Calculated properties

harmonic transition-state theory on optB88-vdW//rev-vdW-DF2 gives the elementary step SiI2N(CH3)2* → N(CH3)2* + SiI2* over Si/Ti-terminated C54-TiSi2(131) with lattice axes ordered a < b < c (remark: the same calculation in rev-vdW-DF2 missed its lab check on barriers; an adsorbate has partly split; further bonds break past the saddle) a decadic logarithm of the forward rate coefficient in s⁻¹ at 200 °C of 7.3, a decadic logarithm of the forward rate coefficient in s⁻¹ at 300 °C of 8.5 and a decadic logarithm of the forward rate coefficient in s⁻¹ at 400 °C of 9.3.
harmonic transition-state theory on rev-vdW-DF2 predicts that the reaction Al(N(CH3)2)2(acac)* → Al(N(CH3)2)(acac)* + N(CH3)2* on Al/Cu-terminated η2-CuAl(001) (axes b < c < a) (acac: acetylacetonate) (remark: this method missed its lab check on barriers) has a decadic logarithm of the forward rate coefficient in s⁻¹ at 200 °C of 8.6, a decadic logarithm of the forward rate coefficient in s⁻¹ at 300 °C of 9.5, a decadic logarithm of the forward rate coefficient in s⁻¹ at 400 °C of 10.1, a log10 of the reverse rate constant in s⁻¹ at 300 °C, per site at unit coverages of 8.7 and a reactive sticking coefficient at 300 °C (log10) of 0.0.
harmonic transition-state theory on r2SCAN+rVV10//rev-vdW-DF2 predicts that AlHI(ads) → AlH(ads) + I(ads) on Al-terminated D023-ZrAl3(110) (remark: the same calculation in rev-vdW-DF2 missed its lab check on barriers) has a decadic logarithm of the forward rate coefficient in s⁻¹ at 200 °C of 12.0, a decadic logarithm of the forward rate coefficient in s⁻¹ at 300 °C of 12.2, a decadic logarithm of the forward rate coefficient in s⁻¹ at 400 °C of 12.3 and a log10 of the reverse rate constant in s⁻¹ at 300 °C, per site at unit coverages of 10.0.
harmonic transition-state theory on RPBE//rev-vdW-DF2 gives H2O2(ads) → 2 OH(ads) on Ir(111) with 9.7 preadsorbed O atoms per nm² (A = 1.03 nm²) (remark: the layer rearranges into a higher form than its reference, and a lower one may exist; a structure isn't fully relaxed; the search may have missed a lower arrangement of the layer; the reactant is unbound in this method, so this means little) a decadic logarithm of the forward rate coefficient in s⁻¹ at 200 °C of 10.5, a decadic logarithm of the forward rate coefficient in s⁻¹ at 300 °C of 10.9 and a decadic logarithm of the forward rate coefficient in s⁻¹ at 400 °C of 11.3.